Calculated properties

crystal	case	method	remark	shortest Ti–Si interatomic distance involving the solute [Å]	shortest Ti–Ta interatomic distance involving the solute [Å]	shortest Ti–Co interatomic distance involving the solute [Å]	net Bader charge of the Ti solute [e]	atomic magnetic moment of the Ti solute, Hirshfeld partitioning [Bohr magnetons]	Voronoi cell volume of the Ti solute [Å³]
Ti substituting for Co at the coincidence interface of Si-terminated CoSi2(111) with Ta-terminated WC-type TaN(0001)	site of lowest segregation energy, one solute atom per 0.86 nm², near-coincidence match of 7:12 surface cells, in-plane rotation 10.9°, misfit accommodated by straining TaN -2.2% and -2.2%	r²SCAN	an idealized interface, with no sites tried inside the TaN	2.54	2.81	3.32	1.25	0.00	15.9